First-principles data

At the r²SCAN level, hafnium platinum phosphide (Hf₆PtP₂) in #189 shows a density of states within about 0.2 eV of the Fermi energy of 0.556 states/eV per atom.
According to HISS, intermetallic La₄Pd₂Ag₅(1 0 0) surface in #10 (thickness t = 7.4 Å) has a density of states within about 0.2 eV of the Fermi energy of 0.515 states/eV per atom.
According to HSE, intermetallic Cu₃Al₄(112̄0) surface in #166 (thickness t = 4.2 Å) (remark: doubtful) has a density of states within about 0.2 eV of the Fermi energy of 0.442 states/eV per atom.
At the vdW-DF2 level, a (100) surface slab of intermetallic SrMg₂Ag₄ (approximately 11 Å thick, indexed in the ordered unit cell, with Pd on the outermost Ag sites) (remark: doubtful) shows a density of states within about 0.2 eV of the Fermi energy of 0.381 states/eV per atom.
According to GGA-PBEsol, intermetallic NbMo₆(101̄0) surface in #148 (thickness t = 10.2 Å) has a density of states within about 0.2 eV of the Fermi energy of 0.776 states/eV per atom.
According to LDA, intermetallic Mn₂Fe₃Al₄ in #164 has a density of states within about 0.2 eV of the Fermi energy of 0.969 states/eV per atom, an electron spin polarization in an energy window around EF of -23.48 % and a largest local magnetic moment (spin contribution) of 1.501 μ_B.
According to r²SCAN, intermetallic LaSc₂Al₃(1 1 0) surface in #123 (thickness t = 4.9 Å) has a density of states within about 0.2 eV of the Fermi energy of 0.681 states/eV per atom.
At the HSE level, a (001) surface slab of intermetallic CrAl₁₂ (around 8 angstroms thick, outermost aluminum swapped out for silicon) shows a density of states within about 0.2 eV of the Fermi energy of 0.418 states/eV per atom.